DFT results

Crystal	Symmetry	System	Theory	Result	expt.
ScSi3	Cmcm	-	r²SCAN	ρ 3.22 g/cm3; decomposition energy (negative if stable) 113 meV/atom; cohesive energy per atom 4.83 eV atom⁻¹; DOS(E_F) 0.30 per eV per atom	-
ScLaN2	C2/m	-	r²SCAN	ρ 5.86 g/cm3; cohesive energy per atom 6.16 eV atom⁻¹	-
In2Pt6Y	R3m	-	r²SCAN	ρ 14.28 g/cm3; cohesive energy per atom 5.41 eV atom⁻¹; DOS(E_F) 0.489 per eV per atom	-
CrFe2LuO6	P1	-	r2SCAN+U	ρ 6.83 g/cm3; decomposition energy (negative if stable) 39 meV/atom	-
Ni3CoScAs4	P2_1/m	-	r2SCAN+rVV10	ρ 7.32 g/cm3; decomposition energy (negative if stable) 129 meV/atom; cohesive energy per atom 4.48 eV atom⁻¹; DOS(E_F) 0.54 per eV per atom	-
FeNb2	P4_2/mnm	-	GGA-PBEsol	ρ 8.86 g/cm3; decomposition energy (negative if stable) 41 meV/atom; DOS(E_F) 1.02 per eV per atom	-
ZnMn3Nb3Si2	P-62c	-	r²SCAN	ρ 7.01 g/cm3; decomposition energy (negative if stable) 47 meV/atom; cohesive energy per atom 4.84 eV atom⁻¹; DOS(E_F) 0.37 per eV per atom	-
BaGe2O4	P2_1/c	-	r²SCAN	ρ 4.43 g/cm3; decomposition energy (negative if stable) 55 meV/atom; cohesive energy per atom 5.16 eV atom⁻¹	-
MnTi4	R-3c	-	r²SCAN	ρ 4.89 g/cm3; decomposition energy (negative if stable) 73 meV/atom; cohesive energy per atom 4.37 eV atom⁻¹; DOS(E_F) 1.16 per eV per atom	-
Cu13Si12O12	C222	no spin	r²SCAN	ρ 4.51 g/cm3; cohesive energy per atom 5.19 eV atom⁻¹; DOS(E_F) 0.149 per eV per atom	-
Ti3ScN5	P3m1	-	r²SCAN	ρ 4.43 g/cm3; decomposition energy (negative if stable) 55 meV/atom; cohesive energy per atom 6.43 eV atom⁻¹; DOS(E_F) 0.29 per eV per atom	-
VCuRb2O4	C2/m	-	r²SCAN	ρ 3.77 g/cm3; decomposition energy (negative if stable) 28 meV/atom; cohesive energy per atom 4.75 eV atom⁻¹	-
CuPtSe2	P3m1	-	r2SCAN+rVV10	ρ 8.94 g/cm3; decomposition energy (negative if stable) 228 meV/atom; cohesive energy per atom 4.03 eV atom⁻¹; DOS(E_F) 0.45 per eV per atom	-
Sr3La3CoPd5As6	P31m	-	r²SCAN	ρ 6.93 g/cm3; decomposition energy (negative if stable) 29 meV/atom; cohesive energy per atom 4.51 eV atom⁻¹; DOS(E_F) 0.26 per eV per atom	-
WBa2P3	P-1	-	r²SCAN	ρ 5.20 g/cm3; cohesive energy per atom 4.73 eV atom⁻¹	-
Cd3AsI3	R3m	-	r²SCAN	ρ 5.08 g/cm3; decomposition energy (negative if stable) 77 meV/atom; cohesive energy per atom 1.88 eV atom⁻¹	-
Al2SiO5	Pbam	-	r²SCAN	ρ 3.34 g/cm3; decomposition energy (negative if stable) 196 meV/atom; cohesive energy per atom 6.27 eV atom⁻¹	Al2SiO5 (orthorhombic): density = 3.21 g/cm³
Ge2WSe7	C2	-	r2SCAN+rVV10	ρ 5.33 g/cm3; decomposition energy (negative if stable) 53 meV/atom; cohesive energy per atom 3.85 eV atom⁻¹	-
SrMoO3	Imma	-	r²SCAN	ρ 6.09 g/cm3; decomposition energy (negative if stable) -8 meV/atom; cohesive energy per atom 5.83 eV atom⁻¹	SrMoO3 (cubic perovskite, Pm-3m): density = 6.127 g/cm³ (theoretical density)
HgGeMoBr6	P-1	-	r2SCAN+rVV10	ρ 5.11 g/cm3; decomposition energy (negative if stable) 49 meV/atom; cohesive energy per atom 2.79 eV atom⁻¹	-
Cu2PtTi	Pmm2	-	r²SCAN	ρ 11.23 g/cm3; decomposition energy (negative if stable) 124 meV/atom; cohesive energy per atom 4.93 eV atom⁻¹; DOS(E_F) 0.72 per eV per atom	-
IrPtBr7	Cmc2_1	spin polarisation off	r2SCAN+rVV10	ρ 6.47 g/cm3; cohesive energy per atom 3.02 eV atom⁻¹	-
Mn4Si3	P2_1/c	-	r²SCAN	ρ 5.88 g/cm3; decomposition energy (negative if stable) 60 meV/atom; cohesive energy per atom 4.14 eV atom⁻¹; DOS(E_F) 0.48 per eV per atom	-
ScCaCF	Pnma	-	r²SCAN	ρ 3.04 g/cm3; decomposition energy (negative if stable) 151 meV/atom; cohesive energy per atom 5.40 eV atom⁻¹	-
Th2SbON	P3m1	-	r2SCAN+rVV10	ρ 9.54 g/cm3; decomposition energy (negative if stable) 145 meV/atom; cohesive energy per atom 6.98 eV atom⁻¹	Th2SbON ((Na0.25Bi0.75)2O2Cl type, I4/mmm): density = 9.76 g/cm³ (oxygen saturated, X-ray density)
rocksalt LaP	Fm-3m	-	r2SCAN+rVV10	ρ 5.09 g/cm3; decomposition energy (negative if stable) -237 meV/atom; cohesive energy per atom 5.71 eV atom⁻¹; DOS(E_F) 0.02 per eV per atom	density = 5.22 g/cm³, cohesive energy = 1050 kJ/mol (heats of formation)
Sr3NiZn2Sb4	P-1	-	r²SCAN	ρ 5.54 g/cm3; decomposition energy (negative if stable) 66 meV/atom; cohesive energy per atom 3.08 eV atom⁻¹; DOS(E_F) 0.14 per eV per atom	-
SnTiY2O6	Ima2	-	r2SCAN+rVV10	ρ 5.61 g/cm3; decomposition energy (negative if stable) 154 meV/atom; cohesive energy per atom 6.61 eV atom⁻¹	-
VNb3ScMgN6	P6_322	-	GGA-PBEsol	ρ 6.66 g/cm3; DOS(E_F) 0.35 per eV per atom	-
Nb5N4	P321	-	r²SCAN	ρ 8.18 g/cm3; decomposition energy (negative if stable) 44 meV/atom; cohesive energy per atom 6.90 eV atom⁻¹; DOS(E_F) 0.27 per eV per atom	-
CuIn2Ge2N5	Pna21	-	r²SCAN	ρ 6.53 g/cm3; decomposition energy (negative if stable) 64 meV/atom; cohesive energy per atom 4.09 eV atom⁻¹	-
In7Si2	Cmcm	-	r²SCAN	ρ 6.30 g/cm3; cohesive energy per atom 2.87 eV atom⁻¹; DOS(E_F) 0.36 per eV per atom	-